Computed values

formula; system; functional; remark; result
amorphous Zr2Al2O7; reaction Zr-O + HF → Zr-F + H-O of one molecule with one Zr-O bond, at one 2.28 Å bond picked as typical, with the attacked Zr bonded to 8 O, and the leaving O to 2 Al and 2 Zr at angles of 99°, 102° and 135° to the bond, in the product; r2SCAN+rVV10; "a learned potential made the glass; other bonds change too; the molecule falls apart with no barrier; the attacked bond doesn't fully break"; "internuclear distance r between the attacked zirconium and the leaving oxygen 2.61 Å; distance between the attacked Zr and the F of the molecule 2.04 Å; internuclear distance r from the transferred H to the F of the attacking molecule 3.11 Å; distance d(O–H) between the leaving and transferred atoms 1.01 Å"
ZrSiO4 in non-crystalline form; reaction Zr-O + H2O → Zr-OH + H-O of one molecule with one Zr-O bond, at one 2.07 Å bond picked for a low transition state, with the attacked Zr bonded to 5 O, and the leaving O to 3 Zr at angles of 99° and 155° to the bond, with the molecule beside it, before it reacts; r2SCAN+rVV10; "a learned potential made the glass; other bonds change too"; "internuclear distance r between the attacked zirconium and the leaving oxygen 2.07 Å; distance between the attacked Zr and the O of the molecule 2.54 Å; internuclear distance r from the transferred H to the O of the attacking molecule 0.99 Å; distance d(O–H) between the leaving and transferred atoms 2.57 Å"
ZrO2 in non-crystalline form; reaction Zr-O + H2O → Zr-OH + H-O of one molecule with one Zr-O bond, at one 1.99 Å bond picked for a low transition state, with the attacked Zr bonded to 6 O, and the leaving O to 2 Zr at an angle of 119° to the bond, in the product; r2SCAN+rVV10; "a learned potential made the glass; other bonds change too; the attacked bond doesn't fully break"; "internuclear distance r between the attacked zirconium and the leaving oxygen 2.23 Å; distance between the attacked Zr and the O of the molecule 2.17 Å; internuclear distance r from the transferred H to the O of the attacking molecule 1.76 Å; distance d(O–H) between the leaving and transferred atoms 0.99 Å"